Computed values

| Crystal | Symmetry | Functional | Result | experimental value |
|---|---|---|---|---|
| ScZrFeCo | P4mm, #99 | r2SCAN | μ_0M_s 0.008 T; Fermi-level spin polarization -39 % | - |
| Sr2EuTe3 | P-3m1, #164 | r²SCAN+rVV10 | μ_0M_s 0.37 T | - |
| K2InNpCl6 | C2/m, #12 | r²SCAN+U | μ_0M_s 0.14 T | - |
| Ce3PuO8 | R-3m, #166 | r²SCAN+U | μ_0M_s 0.29 T | - |
| 6H-TlNiF3 | - | r²SCAN+U | μ_0M_s 0.11 T | saturation moment per atom = 0.084 μB (6H, 77 K) |
| ordered Sr2Ga0.5Al0.5 | P4/mmm, #123 | r2SCAN | μ_0M_s 0.002 T; Fermi-level spin polarization -4 % | - |
| Ti4NiGe3 | I4/mcm | r2SCAN | μ_0M_s 0.32 T; Fermi-level spin polarization 1 % | - |
| TlMnVF6 | C2, #5 | r²SCAN+U | μ_0M_s 0.53 T | - |